DFT results

formula & symmetry & functional & magnetization M [μ_B/atom] \\
\hline
YCr(BO3)2 & R-3 & r2SCAN+U & 0.3 \\
cubic Al2Mn3Si3O12 & Ia-3d & r2SCAN+U & 0.0 \\
tetragonal strontium manganese vanadium oxide SrMn2V2O8 & I41cd & r2SCAN+U & 0.0 \\
tetragonal SrCu2B2O6 & I4/mcm & r2SCAN meta-GGA & 0.0 \\
monoclinic strontium calcium nitride SrCaN2 & C2/m & r2SCAN meta-GGA & 0.0 \\
Y5Pt2O12 & C2/m & r2SCAN meta-GGA & 0.1 \\
triclinic LiCoSO4F & P-1 & r2SCAN+U & 0.0 \\
Sr3Fe2O7 & I4/mmm & r2SCAN+U & 0.7 \\